LDA gives a neutral scandium vacancy (VSc) in ScCoP (Pnma) (24-atom cell) a density of electronic states g(E) within roughly 0.4 eV on either side of the Fermi level of 0.731 states/eV per atom.
r2SCAN+rVV10 gives Sc2Rh4ZnSn (R-3m) a density of electronic states g(E) within roughly 0.2 eV on either side of the Fermi level of 0.168 states/eV per atom.